Computed values

| crystal | system | functional | remark | net number of Ru atoms deposited per unit area per cycle at 300 °C [atoms/nm²] |
|---|---|---|---|---|
| thermal ALD of ruthenium on the (0001) surface of ruthenium by sequential exposure to (η4-buta-1,3-diene)(η6-ethylbenzene)ruthenium(0) and H2 | doses: 10 Pa for 2 s then 100 Pa for 10 s, with 5 s purges, PhEt: ethylbenzene | a mean-field microkinetic model on optB88-vdW//rev-vdW-DF2 (worse than guessing on published processes) | this model missed its lab check; the precursor already loosens a ligand as it lands; the model has no sink for the precursor's carbon, so any that stays limits growth; self-limited growth, with solid C favoured; may be a numerical spike | 0.44 |